r²SCAN linear response, mean field run on RbFeTe2 (C2/c) finished: mean-field Néel temperature by linear response = 1481 K
r²SCAN+U linear response run on Cs2NiPdF6 (#123), transition: Néel finished: mean-field Néel temperature by linear response = 755 K, Curie-Weiss temperature by linear response = -495 K, magnon bandwidth by linear response = 281 meV, magnon speed by linear response = 49.4 km/s